Simulation summary

1. tetragonal Cd4Cu4As3P (I4mm), on the lattice of Mg4Cu4As3P: vdW-DF3-opt2 computed band gap 0.00 eV